[rev-vdW-DF2//r2SCAN+rVV10] bare ruthenium(0001), reaction [CH3O3S]* + Ru(tmm)(CO)3 → [CH3O3S]Ru(tmm)(CO)2* + CO (Ru(tmm)(CO)3 = tricarbonyl(trimethylenemethane)ruthenium) at a full inhibitor layer of methanesulfonic acid (bound by MeSO3H → CH3SO3* + ½ H2; 5.7 per nm²), slab cell with a surface area of 1.57 nm² (remark: not checked against measurements; a product has no bond to the surface, and might desorb): reaction energy to the adsorbed products, relative to the separated reactants = 0.17 eV, ΔE, separated reactants → separated products = 0.27 eV